{"compound": "a-GeSe", "system": "reaction Ge-Se + HF → Ge-F + H-Se of one molecule with one Ge-Se bond, at one 2.37 Å bond picked as typical, with the attacked Ge bonded to 2 Se and 2 Ge, and the leaving Se to 2 Ge at an angle of 107° to the bond, in the product", "method": "r2SCAN+rVV10", "remark": "a learned potential made the glass", "Bader atomic charge Q of the attacked germanium centre [e]": 0.84, "leaving Se Bader charge [e]": -0.27, "Bader charge on the F atom of the molecule [e]": -0.76, "net atomic charge of the transferred H from Bader analysis [e]": -0.06}